Simulation summary

1. tetragonal CrTeI (space group P4$_{1}$2$_{1}$2, no. 92): r²SCAN+rVV10 net magnetic moment μ 1.0 μB/atom
2. trigonal Ti$_{2}$RuSi (space group P31m, no. 157): DFT (r2SCAN) average volume per atom 15 Å³ per atom
3. CoB (space group R-3m), (10-11) surface, no spin: DFT (r2SCAN) electron work function 5.1 eV
4. triclinic SrCuZnF$_{7}$ (space group P$\bar{1}$, no. 2): DFT (r2SCAN) calculated band-gap energy 1.7 eV